First-principles data

[r2SCAN+rVV10] orthorhombic Al5LiAs4S2 (space group Pmc21, #26): computed bandgap energy = 2.15 eV
[DFT-r2SCAN] monoclinic Nb18N19 (space group C2, #5) (remark: the magnetic order is undecided): net magnetic moment μ = 0.02 μB per atom